First-principles data

compound, space group, system, experimental value, method, surface energy [J/m²]
(021)-oriented brookite TiO2 surface, Pbca, 2 O termination above Ti2O, "TiO2 (brookite, Pbca): mean surface energy 1 J/m² (calorimetry)", r²SCAN, 0.97
Heusler Cu2TiIn, Fm-3m, "(111) surface, ending in half a plane of In over Cu", -, r²SCAN, 1.65
(103)-oriented HoIr2Si2 surface, I4/mmm, Ir termination above Si, -, r²SCAN, 1.90
(10-10)-oriented CeCuPb surface, P63/mmc, half a layer of Ce termination above CuPb, -, r²SCAN, 1.17
(101)-oriented CeMg2Si2-type BaPd2As2 surface, -, half a layer of Pd termination above As, -, r²SCAN, 0.79
(110)-oriented alpha-Na2UO4 surface, -, Na termination above O, -, r²SCAN, 0.49
(10-10)-oriented LaPdIn surface, P-62m, La termination above Pd, -, r²SCAN, 1.13
ZrMoGe, Pnma, "(210) surface, ending in Ge over Zr", -, r²SCAN, 1.94
HoCuS2, Pnma, "(001) surface, ending in Cu over half a plane of S and 2 Ho", -, r²SCAN, 0.56
(001)-oriented Y5Bi4Se surface, I4/m, Y5Bi4Se termination above Y5Bi4Se, -, r2SCAN+rVV10, 0.64
TiMn2, P63/mmc, "(0001) surface, ending in half a plane of Mn over Ti", -, r²SCAN, 2.55
(010)-oriented Bi2ZnF12 surface, P-1, "half a layer of F termination above Bi, half a layer of F and Zn", -, r2SCAN+rVV10, 0.39
(10-1)-oriented monoclinic VTe2 surface, -, Te termination above V, -, r2SCAN+rVV10, 0.43
Ag2HgGeS4, Pc, "(010) surface, ending in 2 S over AgHg", -, r²SCAN, 0.19
Cu3VSe4, P-43m, "(110) surface, ending in half a plane of Cu2Se2 over CuVSe2", -, r²SCAN, 0.66
(101)-oriented BaGd2PdO5 surface, P4/mbm, Gd termination above 2 O, -, r²SCAN, 1.30